Crystal, Symmetry, Theory, Result
CrMn6SnN2, P4/mmm, r2SCAN meta-GGA, single-crystal elastic constant C11 205 GPa; single-crystal elastic constant C12 42.6 GPa; single-crystal elastic constant C13 61.7 GPa; single-crystal elastic constant C33 206 GPa; single-crystal elastic constant C44 60.5 GPa; single-crystal elastic constant C66 58.8 GPa
K4ZnW3O12, P-1, r2SCAN meta-GGA, single-crystal elastic constant C11 52.7 GPa; single-crystal elastic constant C12 17.5 GPa; single-crystal elastic constant C13 17.5 GPa; single-crystal elastic constant C22 55.9 GPa; single-crystal elastic constant C23 24.5 GPa; single-crystal elastic constant C33 58.3 GPa
CoNiP₂Ti₄, Pm, r2SCAN meta-GGA, single-crystal elastic constant C46 6.1 GPa
N₂PtSe₂, C2/m, r²SCAN+rVV10, single-crystal elastic constant C11 92.4 GPa; single-crystal elastic constant C12 28.1 GPa; single-crystal elastic constant C13 5.6 GPa; single-crystal elastic constant C22 90.8 GPa; single-crystal elastic constant C23 6.1 GPa; single-crystal elastic constant C33 14.1 GPa